With r²SCAN+rVV10, we obtain for Pb18Ti5TeO36 (Cm, No. 8) a volume of 15.5 Å³ per atom.

With r²SCAN+rVV10, we obtain for Li5Bi4S9 (I4/mmm) a volume of 20.8 Å³ per atom.

Calculations on AgW13Te4Se22 (R3, No. 146) with r²SCAN+rVV10 yield a volume of 23.1 Å³ per atom.

With r²SCAN, we obtain for Li2ZnNi3O8 (P2_13, No. 198) a volume of 9.2 Å³ per atom.